Computed values

| compound | space group | case | method | remark | result |
|---|---|---|---|---|---|
| wurtzite ZnO | P63mc | point defect Os_{Zn}, charge state +1, total spin 3/2, point group approx. Cs | HSE06 | the ground state is unsure | total oxygen spin population 0.68 electrons; total osmium spin population 2.21 electrons; total zinc spin population 0.11 electrons |
| monoclinic ZrO2 | P21/c | point defect Y_{Zr}, spin-1/2 center with charge 0 and roughly C1 symmetry | PBEsol on HSE06 geometries | a lower, rearranged state exists | total oxygen spin population 1.05 electrons; total yttrium spin population -0.01 electrons; total zirconium spin population -0.05 electrons |
| rutile TiO2 | P42/mnm | Rh on Ti's site, charge +2, spin 3/2, about C2 symmetry | DD-PBE0 on HSE06 geometries | the ground state is unsure | total oxygen spin population 1.77 electrons; total rhodium spin population 1.28 electrons; total titanium spin population -0.06 electrons |
| cubic Y2O3 | - | Si_{Y}-Va_{Y} complex, S = 1/2 center of charge -1 and roughly C1 symmetry, on one Y site coordinated by 6 O at 2.28 Å on average and another by 6 O at 2.28 Å on average | PBEsol on HSE06 geometries | this charge is never the stable one | total oxygen spin population 1.02 electrons; total silicon spin population 0.00 electrons; total yttrium spin population -0.02 electrons |